Relaxed structures from a DFT study of Al on In's site at the P core of the 90° Shockley partial in InP (F-43m)

They can include metastable forms and reference structures, such as a clean host or a free molecule. Learned potentials proposed many of the starting structures, and made any amorphous part.

The defect in the dipole's cell (AlIn287P288, charge -2), relaxed in r2SCAN:
576
Lattice="20.4103 -20.5032 0.021 22.9027 20.5032 -0.0398 0 0 16.707" pbc="T T T"
P 21.219 -17.528 0.033
In 23.613 -16.669 0.027
P 16.278 -14.105 0.034
P 23.507 -14.109 0.013
In 18.693 -13.249 0.027
P 11.42 -10.686 0.039
P 18.675 -10.683 0.014
In 13.843 -9.811 0.015
In 21.089 -9.828 0.004
In 8.953 -6.376 0.029
P 8.855 -3.82 0.029
In 3.962 -2.987 0.026
P 39.668 -0.436 -0.002
In 1.122 0.419 0.029
In 8.194 0.4 0.044
P 36.864 2.926 0.025
In 39.268 3.826 0.012
P 31.889 6.342 0.036
P 24.603 6.415 -0.016
P 17.443 6.45 -0.007
In 27.031 7.249 -0.007
In 34.319 7.222 0.025
In 19.832 7.295 -0.016
P 19.836 9.845 -0.003
P 27.056 9.814 -0.004
In 15.039 10.651 0.018
In 22.234 10.699 -0.01
In 29.477 10.671 0.015
P 29.442 13.237 -0.001
P 22.178 13.253 -0.006
In 17.353 14.105 0.014
In 24.582 14.101 -0.009
P 24.454 16.656 -0.015
In 19.587 17.522 0.005
P 37.626 -3.854 0.057
In 32.956 -3.06 0.109
P 3.549 -0.447 0.086
In 37.19 0.339 0.079
In 31.891 3.751 0.087
P 14.988 13.191 0.069
In 14.546 0.597 0.192
P 33.662 -0.721 0.531
In 12.061 0.594 1.466
P 12.756 -3.725 1.935
P 31.841 -7.33 2.044
In 12.673 -6.305 2.039
In 29.596 -3.046 2.006
P 29.985 -0.514 1.987
P 22.952 -0.429 2.038
In 25.403 0.432 1.961
P 11.431 3.038 2.015
P 25.719 2.982 2.041
In 28.189 3.785 2.038
In 6.76 3.893 2.039
In 13.791 3.946 2.042
In 9.071 7.284 2.024
P 17.62 -17.518 2.131
In 20.023 -16.663 2.123
P 19.914 -14.103 2.11
P 27.089 -14.063 2.067
In 15.025 -13.284 2.125
In 22.317 -13.251 2.101
P 15.038 -10.696 2.108
P 22.282 -10.692 2.091
P 29.454 -10.679 2.062
In 31.86 -9.866 2.062
In 10.219 -9.777 2.129
In 17.463 -9.83 2.104
In 24.681 -9.83 2.085
P 17.52 -7.26 2.101
P 24.709 -7.277 2.076
P 10.233 -7.187 2.115
In 19.947 -6.406 2.086
In 27.11 -6.434 2.067
P 27.201 -3.882 2.05
P 5.224 -3.823 2.126
P 20.114 -3.845 2.082
In 22.547 -2.971 2.05
In 15.282 -2.931 2.057
In 36.458 -2.879 2.141
P 15.907 -0.443 2.111
In 18.278 0.428 2.094
In 40.861 0.427 2.077
P 4.398 2.972 2.088
P 18.51 2.985 2.071
In 35.577 3.651 2.141
In 20.903 3.86 2.068
P 35.516 6.281 2.101
P 21.005 6.417 2.074
P 28.254 6.364 2.068
P 13.844 6.479 2.072
In 30.69 7.215 2.13
In 16.247 7.277 2.081
In 23.408 7.28 2.073
P 16.242 9.82 2.099
P 23.436 9.839 2.08
P 30.709 9.804 2.102
In 18.628 10.69 2.084
In 25.849 10.692 2.082
P 18.57 13.238 2.088
P 25.811 13.254 2.083
In 20.958 14.099 2.083
In 28.227 14.119 2.089
P 20.826 16.647 2.076
In 23.213 17.507 2.072
P 22.869 20.055 2.07
In 34.213 -6.435 2.182
P 34.118 -3.909 2.245
In 7.647 -2.922 2.155
P 36.032 -0.394 2.195
In 4.794 0.425 2.151
P 33.055 2.831 2.208
P 7.249 -0.381 2.264
In 32.395 0.309 2.425
P 12.323 -0.423 3.855
In 28.82 0.411 4.017
In 30.662 -6.576 4.146
P 30.64 -4.061 4.092
In 26.09 -2.991 4.139
In 11.646 -2.889 4.094
P 26.427 -0.446 4.117
In 37.414 0.413 4.094
P 14.927 2.974 4.114
P 22.091 2.988 4.148
In 10.271 3.94 4.114
In 24.514 3.852 4.131
P 10.263 6.482 4.114
In 27.045 7.265 4.149
P 12.64 9.845 4.15
P 21.23 -17.524 4.212
In 23.628 -16.669 4.202
P 16.297 -14.089 4.207
P 23.511 -14.112 4.189
In 25.905 -13.256 4.173
In 18.709 -13.241 4.198
P 11.422 -10.691 4.209
P 18.683 -10.681 4.188
P 25.857 -10.704 4.169
In 28.254 -9.872 4.155
In 13.834 -9.777 4.185
In 21.094 -9.83 4.179
P 21.139 -7.272 4.172
P 28.25 -7.334 4.153
P 13.862 -7.189 4.16
In 16.312 -6.369 4.184
In 23.543 -6.404 4.162
In 9.031 -6.246 4.205
P 37.684 -3.865 4.18
P 16.437 -3.804 4.186
P 23.682 -3.85 4.152
P 9.069 -3.638 4.212
In 3.935 -2.996 4.204
In 18.907 -2.967 4.163
P 3.554 -0.451 4.195
P 19.359 -0.434 4.22
P 39.834 -0.436 4.229
In 1.145 0.426 4.184
In 14.718 0.401 4.188
In 21.789 0.436 4.151
P 29.366 2.93 4.162
P 36.909 2.964 4.229
P 7.882 3.103 4.15
In 17.315 3.837 4.151
In 39.306 3.852 4.183
P 31.891 6.314 4.234
P 17.409 6.396 4.166
P 24.619 6.416 4.152
In 34.318 7.216 4.177
In 12.656 7.306 4.155
In 19.803 7.263 4.16
P 19.822 9.818 4.167
P 27.083 9.838 4.163
In 15.044 10.656 4.184
In 22.219 10.683 4.168
In 29.506 10.721 4.178
P 15.014 13.193 4.217
P 22.167 13.238 4.171
P 29.51 13.305 4.17
In 17.383 14.098 4.18
In 24.571 14.09 4.17
P 24.435 16.645 4.166
In 19.644 17.519 4.178
In 31.883 3.713 4.291
In 32.944 -3.108 4.369
In 8.367 0.584 4.392
P 32.284 -0.622 5.014
In 10.853 0.587 5.655
P 30.215 -0.639 5.893
P 29.455 -10.679 6.247
In 27.116 -6.447 6.243
P 20.101 -3.85 6.247
P 27.207 -3.896 6.231
In 29.61 -3.126 6.187
In 22.523 -2.977 6.241
P 36.24 -0.464 6.19
P 22.931 -0.438 6.244
In 25.333 0.46 6.218
P 11.439 3.037 6.176
P 18.488 2.978 6.242
P 25.692 3.003 6.233
In 20.894 3.845 6.232
In 28.14 3.849 6.215
In 13.826 3.867 6.215
P 13.836 6.424 6.226
P 21 6.406 6.245
In 9.072 7.279 6.215
In 23.407 7.267 6.239
P 17.631 -17.51 6.321
In 20.036 -16.656 6.307
P 19.916 -14.097 6.291
P 27.088 -14.069 6.276
In 15.075 -13.228 6.291
In 22.322 -13.249 6.28
P 15.054 -10.657 6.272
P 22.284 -10.69 6.27
In 31.858 -9.859 6.268
In 10.22 -9.777 6.292
In 17.479 -9.817 6.274
In 24.682 -9.828 6.254
P 17.528 -7.256 6.261
P 24.711 -7.275 6.251
P 31.849 -7.322 6.264
P 10.233 -7.187 6.29
In 34.241 -6.491 6.329
In 19.951 -6.406 6.258
In 12.672 -6.306 6.272
P 5.203 -3.851 6.283
P 12.746 -3.72 6.275
In 36.525 -3.013 6.274
In 7.614 -2.928 6.278
In 15.253 -2.915 6.298
P 7.002 -0.438 6.326
In 4.633 0.418 6.321
In 18.12 0.433 6.295
In 40.966 0.451 6.295
P 4.387 2.978 6.278
In 35.674 3.84 6.303
In 6.76 3.883 6.266
P 28.237 6.41 6.251
P 35.561 6.406 6.281
In 30.678 7.244 6.291
In 16.23 7.263 6.252
P 16.235 9.811 6.269
P 23.432 9.827 6.253
P 30.705 9.825 6.272
In 18.628 10.67 6.256
In 25.847 10.673 6.253
P 18.581 13.218 6.259
P 25.802 13.234 6.255
In 20.969 14.091 6.267
In 28.216 14.098 6.252
P 20.842 16.642 6.27
In 23.23 17.512 6.267
P 22.965 20.068 6.284
P 34.191 -3.951 6.406
P 15.66 -0.377 6.411
P 33.248 2.921 6.402
In 33.908 0.43 6.718
P 10.582 -0.44 8.031
In 29.118 0.425 8.105
P 26.621 -0.432 8.219
In 25.902 -13.202 8.35
P 25.877 -10.654 8.345
In 28.282 -9.819 8.333
P 28.307 -7.268 8.333
P 13.894 -7.233 8.338
In 23.547 -6.4 8.339
In 30.709 -6.427 8.346
P 30.782 -3.866 8.336
P 16.486 -3.844 8.346
P 23.695 -3.839 8.328
In 18.932 -2.987 8.346
In 26.105 -2.961 8.305
In 11.273 -2.909 8.267
P 19.355 -0.451 8.335
In 21.755 0.445 8.313
In 37.369 0.388 8.268
P 7.939 2.977 8.332
P 22.071 2.994 8.328
P 29.398 2.967 8.279
P 15.006 3.108 8.326
In 10.298 3.893 8.276
In 17.381 3.907 8.334
In 24.492 3.866 8.319
P 10.259 6.44 8.296
P 17.443 6.45 8.338
P 24.6 6.421 8.337
In 12.658 7.26 8.315
In 19.833 7.293 8.336
In 27.027 7.254 8.346
P 12.645 9.801 8.323
P 19.836 9.843 8.349
In 22.236 10.692 8.346
P 29.441 13.24 8.349
P 21.237 -17.522 8.4
In 23.628 -16.659 8.387
P 16.284 -14.092 8.388
P 23.52 -14.099 8.37
In 18.702 -13.242 8.379
P 11.417 -10.67 8.391
P 18.677 -10.678 8.368
In 13.843 -9.805 8.367
In 21.091 -9.826 8.358
P 21.137 -7.264 8.351
In 8.952 -6.373 8.381
In 16.334 -6.398 8.355
P 37.678 -3.915 8.373
P 8.855 -3.817 8.382
In 3.971 -2.99 8.389
P 39.773 -0.449 8.359
In 1.177 0.43 8.437
In 8.193 0.401 8.399
P 36.891 2.934 8.391
In 31.888 3.759 8.426
In 39.3 3.847 8.37
P 31.888 6.347 8.382
In 34.31 7.245 8.365
P 27.054 9.818 8.35
In 15.04 10.641 8.361
In 29.475 10.676 8.361
P 15.001 13.185 8.406
P 22.183 13.246 8.356
In 17.388 14.046 8.351
In 24.589 14.095 8.351
P 24.463 16.65 8.354
In 19.631 17.496 8.358
P 3.587 -0.448 8.465
In 14.547 0.595 8.543
In 33.194 -3.081 8.575
P 33.936 -0.615 9.199
In 12.061 0.593 9.817
P 35.964 -0.616 10.169
P 12.755 -3.723 10.288
P 29.987 -0.509 10.277
In 25.377 0.444 10.306
P 27.088 -14.063 10.424
P 22.286 -10.687 10.444
P 29.449 -10.684 10.419
In 31.856 -9.888 10.429
In 24.685 -9.825 10.436
P 31.833 -7.352 10.429
P 24.717 -7.27 10.425
In 19.945 -6.406 10.442
In 27.119 -6.427 10.414
In 12.673 -6.303 10.394
P 27.218 -3.871 10.394
P 20.107 -3.845 10.443
In 29.618 -3.053 10.43
In 22.537 -2.97 10.421
In 15.281 -2.929 10.412
P 22.936 -0.427 10.39
P 4.404 2.972 10.45
P 11.431 3.036 10.366
P 18.508 2.987 10.424
P 25.708 2.99 10.393
In 28.175 3.796 10.404
In 6.763 3.894 10.396
In 13.792 3.943 10.392
In 20.901 3.862 10.423
P 35.505 6.307 10.444
P 21.003 6.42 10.43
P 28.247 6.371 10.426
P 13.845 6.476 10.42
In 9.07 7.279 10.379
In 16.249 7.269 10.429
In 23.408 7.28 10.431
P 16.245 9.811 10.445
P 23.435 9.838 10.439
P 30.706 9.816 10.45
In 18.632 10.678 10.442
In 25.849 10.689 10.441
P 25.813 13.25 10.444
In 20.963 14.09 10.445
In 28.23 14.116 10.446
In 23.218 17.506 10.438
P 22.857 20.054 10.448
P 17.633 -17.511 10.491
In 20.039 -16.654 10.484
P 19.915 -14.097 10.466
In 15.026 -13.277 10.475
In 22.32 -13.246 10.455
P 15.036 -10.692 10.462
In 10.216 -9.769 10.483
In 17.462 -9.83 10.458
P 17.518 -7.26 10.456
P 10.232 -7.181 10.469
In 34.223 -6.544 10.545
P 5.229 -3.827 10.488
In 36.492 -3.127 10.48
In 7.652 -2.924 10.513
P 15.907 -0.442 10.465
In 4.814 0.427 10.528
In 18.277 0.43 10.451
In 40.854 0.439 10.471
In 35.541 3.699 10.459
In 30.679 7.232 10.47
P 18.574 13.228 10.456
P 20.828 16.643 10.452
P 7.264 -0.383 10.626
P 33.021 2.864 10.573
P 34.139 -4.016 10.706
In 32.297 0.383 10.891
P 12.325 -0.423 12.209
In 11.648 -2.888 12.449
P 26.412 -0.443 12.447
In 28.809 0.383 12.352
P 23.507 -14.112 12.544
In 25.901 -13.257 12.529
P 18.677 -10.692 12.541
P 25.85 -10.705 12.523
In 28.248 -9.88 12.512
In 13.834 -9.776 12.541
In 21.09 -9.835 12.533
P 21.141 -7.275 12.524
P 28.237 -7.342 12.504
P 13.862 -7.188 12.515
In 30.644 -6.584 12.525
In 16.312 -6.368 12.54
In 23.547 -6.404 12.513
P 16.434 -3.803 12.542
P 23.704 -3.849 12.508
In 18.903 -2.965 12.523
In 26.118 -2.993 12.498
P 39.558 -0.439 12.477
In 14.72 0.401 12.543
In 21.79 0.439 12.513
In 37.061 0.402 12.479
P 29.356 2.907 12.517
P 14.927 2.974 12.467
P 22.088 2.99 12.503
P 36.847 2.96 12.533
P 7.884 3.098 12.505
In 17.315 3.838 12.505
In 39.281 3.825 12.525
In 10.274 3.932 12.468
In 24.512 3.851 12.491
P 17.409 6.396 12.521
P 24.619 6.415 12.509
P 10.262 6.473 12.467
In 34.311 7.224 12.537
In 12.658 7.287 12.509
In 19.802 7.264 12.519
In 27.045 7.263 12.513
P 12.642 9.821 12.508
P 19.819 9.821 12.532
P 27.083 9.836 12.522
In 15.052 10.613 12.544
In 22.218 10.683 12.527
In 29.506 10.72 12.535
P 22.165 13.238 12.536
P 29.512 13.303 12.527
In 24.57 14.09 12.529
P 24.434 16.644 12.53
In 19.608 17.523 12.528
P 21.234 -17.525 12.57
In 23.631 -16.667 12.559
P 16.274 -14.112 12.559
In 18.693 -13.255 12.552
P 11.421 -10.687 12.562
In 9.033 -6.247 12.563
P 30.556 -4.059 12.573
P 37.661 -3.88 12.6
P 9.072 -3.64 12.569
In 3.935 -2.997 12.563
P 3.543 -0.453 12.556
P 19.359 -0.432 12.577
In 1.131 0.424 12.558
In 31.844 3.773 12.646
P 31.873 6.353 12.58
P 15.021 13.143 12.588
In 17.377 14.073 12.551
In 32.893 -3.168 12.783
In 8.376 0.582 12.753
P 32.161 -0.693 13.302
In 10.859 0.586 14.015
P 30.109 -0.81 14.219
Al 29.588 -3.171 14.513
P 11.442 3.036 14.532
P 19.903 -14.107 14.643
P 27.083 -14.076 14.629
In 22.31 -13.252 14.632
In 15.065 -13.239 14.65
P 15.052 -10.666 14.625
P 22.283 -10.69 14.623
P 29.445 -10.696 14.601
In 31.85 -9.889 14.622
In 17.476 -9.822 14.628
In 24.682 -9.819 14.607
P 31.831 -7.36 14.621
P 17.53 -7.26 14.613
P 24.724 -7.261 14.601
P 10.234 -7.191 14.647
In 19.954 -6.408 14.611
In 27.13 -6.416 14.593
In 12.673 -6.307 14.628
P 5.205 -3.855 14.637
P 20.109 -3.851 14.599
P 27.323 -3.853 14.566
P 12.746 -3.721 14.63
In 22.534 -2.98 14.593
In 7.615 -2.93 14.633
P 36.032 -0.457 14.605
P 22.944 -0.439 14.597
In 40.778 0.421 14.59
In 25.354 0.452 14.579
P 4.388 2.974 14.632
P 18.486 2.98 14.598
P 25.693 2.996 14.589
In 20.893 3.845 14.589
In 28.145 3.827 14.584
In 6.76 3.878 14.62
In 13.829 3.863 14.571
P 13.839 6.418 14.583
P 21 6.406 14.602
P 28.24 6.393 14.608
P 35.553 6.388 14.627
In 9.068 7.265 14.568
In 16.232 7.257 14.613
In 23.407 7.265 14.597
P 16.238 9.803 14.638
P 23.433 9.825 14.609
P 30.704 9.827 14.63
In 18.623 10.682 14.62
In 25.847 10.673 14.609
P 18.567 13.233 14.642
P 25.803 13.233 14.611
In 20.952 14.107 14.62
In 28.217 14.095 14.608
P 20.812 16.662 14.622
In 23.202 17.521 14.613
P 22.832 20.071 14.594
P 17.598 -17.52 14.658
In 20.012 -16.67 14.652
In 10.222 -9.782 14.653
In 34.224 -6.537 14.687
In 36.437 -2.99 14.674
In 15.252 -2.913 14.654
P 7.003 -0.441 14.68
In 4.634 0.416 14.673
In 18.121 0.434 14.652
P 33.191 2.957 14.717
In 35.628 3.813 14.662
In 30.673 7.249 14.66
P 34.146 -4.019 14.778
P 15.661 -0.376 14.767
In 33.6 0.438 15.057
P 10.582 -0.442 16.388
P 30.585 -3.918 16.535
In 29.169 0.361 16.472
In 26.145 -2.971 16.64
In 11.273 -2.911 16.622
P 26.644 -0.441 16.579
P 29.412 2.922 16.629
In 10.299 3.892 16.631
In 25.889 -13.217 16.701
P 25.857 -10.672 16.697
In 28.26 -9.848 16.685
P 21.14 -7.266 16.703
P 28.26 -7.307 16.685
P 13.896 -7.237 16.691
In 30.646 -6.46 16.676
In 16.335 -6.4 16.707
In 23.551 -6.4 16.691
P 16.488 -3.845 16.698
P 23.724 -3.841 16.669
In 18.935 -2.987 16.695
P 19.363 -0.452 16.688
In 21.768 0.441 16.668
P 7.94 2.976 16.686
P 22.074 2.991 16.682
P 15.007 3.109 16.684
In 17.381 3.908 16.692
In 24.497 3.858 16.677
P 10.259 6.438 16.65
In 12.659 7.255 16.671
P 12.649 9.794 16.677
